Relaxed structures from a DFT study of C on Si's site near the interface of SiO2 on the polar faces of 4H-SiC

They can include metastable forms and reference structures, such as a clean host or a free molecule. Learned potentials proposed many of the starting structures, and made any amorphous part.

A periodic cell (C92H8O63Si119, charge +1, net moment 1 μB), relaxed in r2SCAN:
282
Lattice="11.0972 0 0 -0.4268 11.089 0 -0.8096 0.6209 25.9901" pbc="T T T"
C 4.051 4.637 0.494
C 3.163 7.631 0.618
C 7.953 1.046 0.742
C 4.928 1.636 0.654
C 0.966 5.304 0.727
C 6.151 6.867 0.696
C 8.269 9.034 0.7
C 10.842 0.122 0.757
C 1.879 2.389 0.761
C 10.006 3.055 0.782
C 7.027 3.896 0.777
C 9.182 6.074 0.806
C 0.178 8.297 0.801
C 5.297 9.822 0.783
C 2.311 10.568 0.755
Si 3.62 2.904 1.23
Si 2.748 5.858 1.163
Si 5.729 5.135 1.286
Si 7.848 7.327 1.344
Si 4.87 8.09 1.326
Si 1.891 8.826 1.335
Si 7.027 10.327 1.27
Si 1.452 0.669 1.375
Si 6.59 2.182 1.35
Si 0.598 3.584 1.382
Si 8.733 4.325 1.384
Si -0.23 6.592 1.43
Si 9.977 9.509 1.371
Si 4.027 11.048 1.362
Si 9.627 1.373 1.494
C 2.747 5.853 3.128
C 6.591 2.163 3.242
C 3.616 2.909 3.166
C 5.724 5.121 3.195
C 7.872 7.328 3.234
C 4.874 8.082 3.218
C 1.901 8.816 3.231
C 7.03 10.322 3.197
C 4.031 11.046 3.245
C 1.463 0.68 3.261
C 9.597 1.4 3.335
C 0.613 3.619 3.267
C 8.732 4.368 3.264
C -0.225 6.582 3.289
C 9.995 9.533 3.259
Si 5.306 3.399 3.842
Si 2.335 4.136 3.821
Si 4.446 6.351 3.822
Si 1.493 7.084 3.848
Si 6.589 8.582 3.834
Si 6.167 0.442 3.862
Si 3.18 1.19 3.854
Si 0.206 1.907 3.922
Si 8.295 2.645 3.893
Si 10.441 4.855 3.893
Si 7.434 5.606 3.853
Si 9.578 7.816 3.885
Si 3.603 9.318 3.862
Si 0.615 10.038 3.876
Si 8.723 10.764 3.9
C 2.337 4.139 5.744
C 4.454 6.357 5.736
C 6.59 8.581 5.744
C 6.168 0.437 5.763
C 3.182 1.188 5.763
C 0.198 1.913 5.805
C 8.295 2.65 5.783
C 5.311 3.397 5.752
C 10.439 4.865 5.781
C 7.441 5.612 5.756
C 1.488 7.09 5.753
C 9.582 7.824 5.775
C 3.605 9.321 5.764
C 0.62 10.046 5.777
C 8.723 10.775 5.79
Si 1.481 0.684 6.404
Si 9.578 1.417 6.4
Si 6.584 2.158 6.388
Si 3.611 2.907 6.386
Si 0.633 3.643 6.392
Si 8.725 4.378 6.383
Si 5.73 5.125 6.367
Si 2.759 5.861 6.379
Si -0.222 6.595 6.376
Si 7.866 7.344 6.368
Si 4.882 8.086 6.369
Si 1.905 8.816 6.39
Si 10.01 9.55 6.399
Si 7.013 10.298 6.397
Si 4.035 11.045 6.393
C 1.483 0.69 8.299
C 9.578 1.423 8.289
C 6.584 2.155 8.286
C 3.615 2.903 8.293
C 0.635 3.646 8.286
C 8.728 4.381 8.275
C 5.73 5.128 8.267
C 2.756 5.865 8.283
C -0.22 6.601 8.264
C 7.867 7.355 8.259
C 4.884 8.092 8.27
C 1.905 8.821 8.289
C 10.013 9.559 8.29
C 7.013 10.308 8.296
C 4.037 11.047 8.3
Si 7.872 0.942 8.933
Si 1.914 2.418 8.928
Si 10.025 3.143 8.892
Si 7.005 3.879 8.873
Si 4.024 4.628 8.908
Si 1.051 5.37 8.915
Si 9.161 6.126 8.855
Si 6.158 6.861 8.879
Si 3.187 7.591 8.915
Si 0.197 8.321 8.908
Si 8.297 9.082 8.901
Si 5.309 9.813 8.93
Si 2.337 10.547 8.926
Si -0.657 11.29 8.913
Si 4.887 1.676 8.957
C 9.155 6.134 10.732
C 1.919 2.427 10.835
C 10.028 3.144 10.793
C 6.997 3.876 10.757
C 4.016 4.631 10.82
C 1.051 5.368 10.826
C 6.158 6.867 10.78
C 3.192 7.597 10.825
C 0.192 8.313 10.806
C 8.296 9.101 10.807
C 5.311 9.821 10.845
C 2.341 10.551 10.824
C -0.654 11.299 10.805
C 7.88 0.951 10.852
C 4.894 1.682 10.907
Si 8.72 4.393 11.246
Si 5.73 5.126 11.336
Si 7.875 7.368 11.336
Si 1.485 0.698 11.424
Si -0.246 6.579 11.424
Si 1.898 8.827 11.428
Si 10.024 9.571 11.405
Si 9.597 1.431 11.465
Si 6.617 2.175 11.513
Si 3.606 2.924 11.521
Si 0.63 3.642 11.458
Si 2.755 5.879 11.455
Si 4.892 8.103 11.466
Si 7.008 10.324 11.478
Si 4.033 11.032 11.522
C 8.69 4.418 13.075
C 5.74 5.136 13.233
C 1.496 0.699 13.281
C -0.273 6.533 13.343
C 7.879 7.373 13.26
C 1.878 8.826 13.298
C 10.026 9.567 13.273
C 9.616 1.437 13.403
C 0.617 3.626 13.371
C 2.77 5.897 13.361
C 4.909 8.108 13.407
C 7.011 10.334 13.385
C 6.656 2.193 13.493
C 3.613 2.957 13.501
Si 7.454 5.639 13.48
C 4.036 11.024 13.466
Si 10.318 4.761 13.935
Si 4.505 6.372 13.918
Si 1.428 7.113 13.922
Si 9.613 7.83 13.853
Si 0.627 10.071 13.902
Si 8.747 10.782 13.943
Si 3.168 1.181 14.009
Si 0.244 1.887 13.998
Si 8.437 2.799 13.994
Si 5.379 3.45 14.003
Si 2.266 4.226 14.047
Si 6.632 8.601 13.992
Si 3.544 9.262 14.048
Si 6.166 0.461 14.128
C 9.392 3.826 15.329
H 1.277 7.191 15.369
O 4.792 6.246 15.531
O 9.52 7.931 15.473
O 0.671 10.236 15.546
O 2.931 1.085 15.635
O 5.636 3.758 15.6
O 1.955 4.541 15.646
O 7 8.581 15.611
O 3.291 8.97 15.644
O 8.766 10.527 15.573
O 0.404 1.674 15.66
O 5.961 0.412 15.768
Si 8.506 9.022 16.148
Si 1.508 0.572 16.25
H 9.365 3.908 16.409
Si 5.202 5.022 16.521
H 10.205 1.652 17.023
C 6.205 0.67 17.123
Si 2.402 5.167 17.089
O 2.478 6.783 17.116
Si 3.085 8.295 17.118
O 7.194 1.626 17.225
O 3.887 4.591 17.338
O 5.006 1.145 17.688
O 6.245 5.448 17.665
O 4.575 8.301 17.724
O 8.842 8.927 17.695
O 6.192 10.551 17.716
O 1.602 0.434 17.848
O 9.78 1.392 17.851
O 2.084 9.133 18.067
Si 8.376 2.01 18.314
O 1.528 4.575 18.308
O 8.517 3.647 18.398
Si 5.624 9.22 18.525
O 8.853 6.391 18.602
Si 8.399 7.932 18.893
Si 4.656 2.116 18.99
O 6.803 8.199 18.961
Si 1.463 10.34 18.953
O 3.102 2.586 19.065
O 5.626 3.378 19.092
Si 5.885 4.97 19.217
Si 8.65 4.96 19.37
Si 1.964 3.623 19.57
O 8.012 1.341 19.735
O 0.056 9.999 19.652
H 4.774 5.718 19.796
O 4.909 9.711 19.866
O 0.626 2.862 20.089
O 7.218 5.143 20.12
O 9.117 8.425 20.239
O 2.505 10.697 20.161
O 4.95 1.237 20.3
O 9.839 4.701 20.42
Si 4.062 10.822 20.646
O 2.48 4.549 20.831
Si 10.08 9.6 20.793
Si -0.472 3.472 21.141
Si 8.622 1.073 21.212
O 9.15 10.85 21.236
O 9.564 2.347 21.581
O 1.071 6.625 21.713
Si 1.659 5.157 22.11
O -0.215 8.97 22.053
O 7.343 0.917 22.21
O 4.52 10.663 22.189
O 0.399 4.131 22.361
Si 0.229 7.577 22.725
Si 5.614 11.503 23.061
O 9.996 6.747 23.18
O 2.51 5.4 23.471
O 5.205 1.537 23.834
O 1.186 7.869 24.006
O 8.816 4.465 24.103
O 4.175 3.697 24.248
O 9.737 2.038 24.292
O 5.046 6.009 24.291
O 3.947 8.222 24.267
O 6.687 8.232 24.285
O 2.354 10.119 24.322
O 8.704 10.379 24.331
O 6.149 10.629 24.296
O -0.011 11.263 24.326
O 2.618 1.6 24.373
Si 9.595 5.871 24.469
Si 3.668 5.16 24.588
Si 4.082 2.199 24.758
Si 5.314 7.521 24.815
Si 2.441 8.566 24.752
Si 7.316 9.665 24.833
Si 1.488 11.334 24.899
Si 9.619 11.64 24.877
Si 8.783 3.125 25.042
O 7.432 2.142 25.332
O -0.09 5.655 25.288
O 8.571 6.781 25.349
H 0.988 3.024 25.655
H 6.246 4.5 25.672
H -0.653 8.871 25.695
H 4.458 10.456 25.68

A periodic cell (C92H8O63Si119, charge +1, net moment 1 μB), relaxed in r2SCAN:
282
Lattice="11.0972 0 0 -0.4268 11.089 0 -0.8096 0.6209 25.9901" pbc="T T T"
C 4.05 4.637 0.494
C 3.162 7.631 0.617
C 7.952 1.046 0.741
C 4.926 1.637 0.654
C 0.966 5.305 0.727
C 6.15 6.867 0.696
C 8.269 9.034 0.7
C 10.841 0.123 0.757
C 1.879 2.389 0.761
C 10.006 3.056 0.782
C 7.026 3.896 0.777
C 9.181 6.074 0.807
C 0.177 8.297 0.8
C 5.296 9.822 0.784
C 2.31 10.568 0.755
Si 3.619 2.904 1.231
Si 2.748 5.859 1.163
Si 5.729 5.135 1.285
Si 7.847 7.327 1.344
Si 4.87 8.091 1.326
Si 1.891 8.826 1.335
Si 7.027 10.328 1.27
Si 1.451 0.669 1.375
Si 6.589 2.183 1.35
Si 0.597 3.585 1.382
Si 8.732 4.325 1.384
Si -0.23 6.592 1.43
Si 9.976 9.509 1.371
Si 4.026 11.049 1.362
Si 9.626 1.373 1.494
C 2.747 5.853 3.128
C 6.591 2.163 3.241
C 3.615 2.91 3.166
C 5.723 5.122 3.195
C 7.872 7.329 3.234
C 4.874 8.082 3.218
C 1.901 8.816 3.23
C 7.03 10.323 3.197
C 4.03 11.046 3.245
C 1.463 0.68 3.261
C 9.597 1.401 3.334
C 0.613 3.62 3.266
C 8.731 4.368 3.264
C -0.225 6.582 3.289
C 9.995 9.534 3.259
Si 5.306 3.399 3.842
Si 2.335 4.137 3.821
Si 4.446 6.351 3.822
Si 1.493 7.084 3.848
Si 6.589 8.582 3.834
Si 6.167 0.442 3.862
Si 3.18 1.19 3.854
Si 0.205 1.907 3.922
Si 8.295 2.646 3.893
Si 10.441 4.856 3.893
Si 7.434 5.606 3.853
Si 9.578 7.816 3.885
Si 3.602 9.318 3.862
Si 0.615 10.038 3.876
Si 8.723 10.765 3.9
C 2.338 4.139 5.744
C 4.454 6.358 5.736
C 6.591 8.582 5.744
C 6.169 0.437 5.763
C 3.183 1.188 5.762
C 0.198 1.913 5.804
C 8.296 2.65 5.783
C 5.312 3.397 5.751
C 10.439 4.865 5.781
C 7.441 5.612 5.756
C 1.489 7.09 5.753
C 9.583 7.824 5.774
C 3.605 9.321 5.764
C 0.62 10.046 5.776
C 8.724 10.776 5.79
Si 1.482 0.684 6.403
Si 9.578 1.418 6.4
Si 6.585 2.158 6.388
Si 3.612 2.907 6.386
Si 0.633 3.643 6.392
Si 8.725 4.379 6.383
Si 5.73 5.125 6.367
Si 2.76 5.861 6.379
Si -0.221 6.596 6.376
Si 7.867 7.344 6.368
Si 4.883 8.086 6.369
Si 1.905 8.816 6.389
Si 10.011 9.55 6.398
Si 7.014 10.298 6.397
Si 4.036 11.045 6.392
C 1.484 0.69 8.298
C 9.579 1.423 8.289
C 6.585 2.155 8.286
C 3.616 2.903 8.292
C 0.636 3.647 8.286
C 8.729 4.381 8.275
C 5.731 5.128 8.267
C 2.757 5.865 8.282
C -0.22 6.602 8.264
C 7.869 7.355 8.26
C 4.885 8.093 8.271
C 1.906 8.82 8.288
C 10.014 9.559 8.29
C 7.014 10.308 8.296
C 4.039 11.048 8.299
Si 7.874 0.942 8.934
Si 1.915 2.419 8.926
Si 10.025 3.143 8.893
Si 7.006 3.879 8.874
Si 4.025 4.628 8.908
Si 1.053 5.371 8.913
Si 9.162 6.126 8.855
Si 6.159 6.861 8.879
Si 3.187 7.591 8.915
Si 0.198 8.322 8.909
Si 8.298 9.082 8.902
Si 5.311 9.814 8.93
Si 2.339 10.546 8.925
Si -0.656 11.289 8.913
Si 4.889 1.677 8.957
C 9.156 6.134 10.732
C 1.921 2.427 10.831
C 10.029 3.144 10.793
C 6.999 3.876 10.758
C 4.017 4.631 10.82
C 1.053 5.369 10.822
C 6.159 6.867 10.78
C 3.193 7.597 10.825
C 0.193 8.314 10.808
C 8.297 9.101 10.808
C 5.315 9.821 10.846
C 2.344 10.55 10.82
C -0.652 11.298 10.804
C 7.882 0.951 10.853
C 4.896 1.682 10.907
Si 8.721 4.393 11.25
Si 5.732 5.125 11.337
Si 7.876 7.367 11.335
Si 1.49 0.697 11.419
Si -0.245 6.579 11.424
Si 1.899 8.829 11.428
Si 10.026 9.572 11.407
Si 9.599 1.431 11.466
Si 6.62 2.175 11.516
Si 3.607 2.924 11.52
Si 0.633 3.643 11.454
Si 2.757 5.88 11.454
Si 4.893 8.103 11.465
Si 7.011 10.325 11.48
Si 4.034 11.032 11.52
C 8.691 4.418 13.079
C 5.741 5.135 13.234
C 1.503 0.698 13.271
C -0.271 6.532 13.341
C 7.881 7.372 13.259
C 1.879 8.828 13.299
C 10.027 9.568 13.28
C 9.622 1.435 13.403
C 0.622 3.63 13.36
C 2.772 5.898 13.359
C 4.91 8.107 13.406
C 7.015 10.335 13.393
C 6.66 2.192 13.498
C 3.614 2.956 13.498
Si 7.456 5.638 13.482
C 4.039 11.022 13.462
Si 10.32 4.757 13.935
Si 4.506 6.371 13.918
Si 1.429 7.114 13.921
Si 9.616 7.828 13.85
Si 0.631 10.078 13.905
Si 8.752 10.786 13.947
Si 3.171 1.18 14.008
Si 0.256 1.891 13.99
Si 8.446 2.801 13.999
Si 5.379 3.448 14.002
Si 2.267 4.226 14.044
Si 6.632 8.599 13.987
Si 3.545 9.263 14.048
Si 6.163 0.46 14.129
C 9.429 3.8 15.334
H 1.276 7.192 15.367
O 4.792 6.246 15.531
O 9.521 7.928 15.472
O 0.663 10.253 15.548
O 2.946 1.074 15.634
O 0.438 1.698 15.63
O 5.626 3.754 15.601
O 1.956 4.542 15.642
O 6.998 8.578 15.61
O 3.292 8.969 15.644
O 8.769 10.53 15.596
O 5.944 0.399 15.769
Si 8.5 9.003 16.148
Si 1.506 0.598 16.246
H 9.551 3.739 16.407
Si 5.197 5.02 16.52
H 9.639 0.734 17.031
C 6.178 0.659 17.125
Si 2.395 5.167 17.087
O 2.469 6.783 17.114
Si 3.077 8.294 17.116
O 7.158 1.622 17.229
O 3.882 4.596 17.341
O 4.978 1.121 17.692
O 9.722 1.384 17.74
O 6.246 5.438 17.663
O 4.565 8.294 17.729
O 8.834 8.923 17.697
O 6.181 10.542 17.718
O 1.599 0.44 17.845
O 2.076 9.134 18.064
Si 8.349 1.996 18.311
O 1.52 4.577 18.306
O 8.556 3.618 18.418
Si 5.614 9.212 18.531
O 8.845 6.382 18.607
Si 8.392 7.923 18.898
Si 1.457 10.344 18.946
Si 4.64 2.106 18.988
O 6.796 8.193 18.963
O 3.089 2.585 19.065
O 5.621 3.361 19.075
Si 5.882 4.952 19.212
Si 8.654 4.947 19.374
Si 1.951 3.623 19.567
O 0.045 10.005 19.642
O 7.988 1.353 19.748
H 4.774 5.699 19.797
O 4.902 9.706 19.871
O 0.611 2.864 20.087
O 7.216 5.117 20.114
O 9.113 8.424 20.238
O 2.497 10.692 20.161
O 4.938 1.234 20.302
O 9.836 4.71 20.437
Si 4.052 10.818 20.649
O 2.47 4.546 20.829
Si 10.075 9.602 20.79
Si -0.478 3.474 21.148
Si 8.611 1.075 21.217
O 9.142 10.852 21.228
O 9.557 2.348 21.584
O 1.067 6.623 21.713
O -0.216 8.972 22.047
Si 1.655 5.156 22.111
O 7.338 0.913 22.219
O 4.512 10.661 22.191
O 0.398 4.127 22.367
Si 0.227 7.579 22.723
Si 5.607 11.5 23.066
O 9.993 6.752 23.181
O 2.51 5.401 23.469
O 5.201 1.534 23.838
O 1.186 7.873 24.003
O 8.816 4.466 24.102
O 4.173 3.697 24.247
O 9.738 2.039 24.293
O 5.045 6.009 24.291
O 3.947 8.223 24.266
O 6.687 8.231 24.284
O 2.355 10.121 24.322
O 8.7 10.382 24.33
O 6.143 10.624 24.299
O -0.013 11.26 24.327
O 2.614 1.602 24.374
Si 9.594 5.872 24.469
Si 3.667 5.16 24.587
Si 4.078 2.2 24.76
Si 5.314 7.521 24.815
Si 2.44 8.568 24.751
Si 7.314 9.664 24.834
Si 1.486 11.334 24.9
Si 9.617 11.64 24.878
Si 8.783 3.126 25.042
O 7.432 2.142 25.331
O -0.091 5.657 25.287
O 8.57 6.781 25.35
H 0.987 3.024 25.656
H 6.244 4.502 25.671
H -0.654 8.871 25.694
H 4.456 10.456 25.681

A periodic cell (C92H8O63Si119, charge +1, net moment 1 μB), relaxed in r2SCAN:
282
Lattice="11.0972 0 0 -0.4268 11.089 0 -0.8096 0.6209 25.9901" pbc="T T T"
C 4.046 4.636 0.49
C 4.921 1.637 0.64
C 3.156 7.632 0.614
C 7.949 1.044 0.733
C 0.96 5.306 0.723
C 6.144 6.865 0.69
C 8.261 9.033 0.69
C 10.838 0.119 0.752
C 1.875 2.387 0.759
C 10.002 3.054 0.776
C 7.023 3.894 0.772
C 9.173 6.071 0.815
C 0.172 8.294 0.801
C 5.295 9.82 0.78
C 2.305 10.565 0.756
Si 3.617 2.902 1.226
Si 2.744 5.857 1.159
Si 6.586 2.179 1.34
Si 5.726 5.132 1.281
Si 7.841 7.326 1.342
Si 4.867 8.089 1.322
Si 1.886 8.823 1.336
Si 7.024 10.325 1.267
Si 1.448 0.666 1.373
Si 0.595 3.583 1.377
Si 8.729 4.321 1.385
Si -0.234 6.59 1.432
Si 9.971 9.506 1.365
Si 4.024 11.047 1.355
Si 9.624 1.37 1.488
C 2.75 5.849 3.125
C 6.593 2.158 3.235
C 3.619 2.905 3.163
C 5.727 5.117 3.191
C 7.873 7.325 3.232
C 4.877 8.078 3.215
C 1.905 8.81 3.23
C 7.033 10.318 3.194
C 4.034 11.042 3.24
C 1.466 0.675 3.259
C 9.6 1.395 3.329
C 0.616 3.615 3.262
C 8.734 4.361 3.264
C -0.222 6.577 3.29
C 9.997 9.528 3.255
Si 5.311 3.394 3.839
Si 2.34 4.131 3.818
Si 7.437 5.6 3.85
Si 4.45 6.346 3.819
Si 1.498 7.078 3.847
Si 6.592 8.577 3.833
Si 6.171 0.437 3.858
Si 3.185 1.185 3.851
Si 0.21 1.902 3.918
Si 8.298 2.639 3.889
Si 10.445 4.849 3.891
Si 9.581 7.811 3.882
Si 3.608 9.314 3.86
Si 0.619 10.032 3.873
Si 8.727 10.759 3.896
C 5.322 3.39 5.75
C 2.35 4.131 5.742
C 4.465 6.35 5.735
C 6.6 8.575 5.742
C 6.179 0.43 5.761
C 3.194 1.181 5.761
C 0.209 1.904 5.801
C 8.305 2.641 5.78
C 10.449 4.856 5.778
C 7.45 5.604 5.753
C 1.501 7.081 5.752
C 9.593 7.816 5.772
C 3.618 9.314 5.763
C 0.632 10.037 5.773
C 8.734 10.767 5.786
Si 1.494 0.675 6.4
Si 9.589 1.409 6.395
Si 6.595 2.151 6.387
Si 3.625 2.899 6.386
Si 0.646 3.634 6.389
Si 8.735 4.37 6.379
Si 5.741 5.117 6.367
Si 2.773 5.852 6.379
Si -0.209 6.586 6.372
Si 7.877 7.335 6.364
Si 4.895 8.078 6.369
Si 1.919 8.807 6.387
Si 10.023 9.542 6.393
Si 7.024 10.29 6.395
Si 4.048 11.037 6.392
C 1.505 0.679 8.296
C 9.596 1.412 8.283
C 6.6 2.147 8.287
C 3.637 2.893 8.296
C 0.656 3.635 8.282
C 8.743 4.37 8.269
C 5.747 5.118 8.269
C 2.779 5.854 8.284
C -0.2 6.59 8.258
C 7.883 7.342 8.255
C 4.903 8.08 8.273
C 1.928 8.809 8.287
C 10.034 9.549 8.283
C 7.03 10.297 8.296
C 4.057 11.036 8.302
Si 9.18 6.114 8.846
Si 7.891 0.935 8.929
Si 1.937 2.407 8.927
Si 10.043 3.133 8.883
Si 7.021 3.871 8.875
Si 4.046 4.616 8.917
Si 1.075 5.359 8.91
Si 6.177 6.848 8.885
Si 3.208 7.578 8.92
Si 0.221 8.311 8.899
Si 8.319 9.068 8.889
Si 5.327 9.799 8.932
Si 2.359 10.535 8.926
Si -0.636 11.281 8.907
Si 4.907 1.663 8.963
C 9.18 6.12 10.719
C 7.904 0.944 10.848
C 1.951 2.414 10.832
C 10.052 3.134 10.777
C 7.018 3.869 10.761
C 4.045 4.616 10.837
C 1.083 5.356 10.818
C 6.182 6.851 10.793
C 3.22 7.58 10.836
C 0.226 8.301 10.794
C 8.329 9.082 10.789
C 2.369 10.535 10.826
C -0.625 11.29 10.798
C 4.919 1.662 10.923
C 5.337 9.8 10.852
Si 8.746 4.381 11.239
Si 7.906 7.351 11.329
Si 1.517 0.687 11.422
Si 0.655 3.629 11.44
Si 5.755 5.113 11.367
Si -0.218 6.566 11.403
Si 1.927 8.813 11.431
Si 10.059 9.558 11.384
Si 7.047 10.303 11.446
Si 9.624 1.426 11.454
Si 6.643 2.174 11.519
Si 3.636 2.908 11.539
Si 2.785 5.863 11.47
Si 4.918 8.082 11.487
Si 4.057 11.007 11.534
C 8.722 4.403 13.062
C 10.07 9.552 13.246
C 1.539 0.687 13.279
C 0.643 3.613 13.334
C 5.774 5.122 13.282
C -0.241 6.52 13.305
C 7.92 7.354 13.252
C 1.909 8.809 13.305
C 7.069 10.304 13.338
C 9.652 1.433 13.385
C 2.804 5.878 13.385
C 4.945 8.079 13.448
C 6.686 2.192 13.508
C 3.648 2.939 13.53
Si 7.496 5.62 13.496
C 4.072 10.986 13.509
Si 9.658 7.816 13.827
Si 10.356 4.76 13.908
Si 1.446 7.093 13.911
Si 0.662 10.064 13.899
Si 8.805 10.776 13.9
Si 6.24 0.426 14.026
Si 3.204 1.163 14.035
Si 0.279 1.883 13.984
Si 8.488 2.8 14.015
Si 2.278 4.196 14.037
Si 4.538 6.345 13.993
Si 6.685 8.58 13.974
Si 5.412 3.447 14.077
Si 3.559 9.199 14.106
C 9.461 3.862 15.316
H 1.229 7.166 15.342
O 9.589 7.917 15.449
O 0.693 10.244 15.541
O 8.87 10.525 15.524
O 0.448 1.698 15.628
O 1.891 4.461 15.621
O 4.79 6.217 15.622
O 7.084 8.604 15.591
O 6.372 0.455 15.699
O 2.977 1.045 15.667
O 5.646 3.784 15.686
O 3.251 8.771 15.683
Si 8.605 9.029 16.119
Si 1.503 0.594 16.244
H 9.502 3.84 16.396
Si 5.136 4.996 16.668
C 6.095 10.804 16.776
H 8.379 1.116 17.007
O 8.299 2.077 17.119
Si 2.266 5.068 17.081
O 2.205 6.679 17.107
O 5.116 9.999 17.066
Si 2.869 8.154 17.159
O 3.763 4.543 17.365
O 7.074 10.84 17.501
O 8.943 8.962 17.665
O 1.555 0.473 17.849
O 6.015 5.446 17.947
O 1.888 9.113 18.01
O 4.209 7.954 18.057
O 5.889 2.452 18.328
O 1.382 4.476 18.285
Si 5.354 9.013 18.437
Si 7.544 2.457 18.49
O 8.847 6.547 18.677
O 6.717 8.212 18.712
O 8.145 3.934 18.755
Si 8.337 8.075 18.863
Si 1.413 10.36 18.933
O 3.11 2.716 19.219
Si 4.728 2.67 19.48
Si 1.865 3.681 19.628
Si 8.517 5.248 19.6
Si 5.727 5.486 19.603
O 7.937 1.479 19.727
O 5.035 9.96 19.675
O 0.028 10.075 19.702
H 4.796 6.537 19.98
O 2.559 10.695 20.055
O 0.518 2.945 20.177
O 5.14 4.074 20.151
O 8.899 8.679 20.237
O 4.895 1.394 20.44
O 7.152 5.696 20.367
O 9.772 4.897 20.545
Si 4.094 10.922 20.569
O 2.349 4.69 20.827
Si 9.988 9.739 20.807
Si 8.549 1.221 21.2
Si -0.569 3.615 21.21
O 9.155 11.058 21.23
O 9.416 2.531 21.62
O 1.013 6.739 21.749
Si 1.587 5.268 22.145
O -0.362 9.038 22.063
O 4.557 10.623 22.097
O 7.297 0.983 22.214
O 0.333 4.242 22.429
Si 0.142 7.672 22.749
Si 5.581 11.499 23.031
O 9.937 6.8 23.202
O 2.486 5.479 23.482
O 5.13 1.501 23.804
O 1.109 7.973 24.023
O 8.811 4.468 24.099
O 4.12 3.699 24.215
O 9.742 2.036 24.29
O 5.043 5.998 24.289
O 3.916 8.196 24.256
O 6.664 8.235 24.275
O 2.391 10.148 24.332
O 8.683 10.384 24.321
O 6.127 10.629 24.265
O -0.021 11.228 24.328
O 2.565 1.621 24.381
Si 9.574 5.881 24.473
Si 3.65 5.171 24.579
Si 4.042 2.203 24.741
Si 2.423 8.585 24.75
Si 5.298 7.515 24.808
Si 7.293 9.67 24.82
Si 1.476 11.334 24.902
Si 9.611 11.632 24.871
Si 8.78 3.123 25.034
O 7.425 2.14 25.321
O -0.103 5.675 25.281
O 8.54 6.772 25.359
H 0.985 3.02 25.654
H 6.246 4.502 25.667
H -0.654 8.866 25.696
H 4.457 10.457 25.677
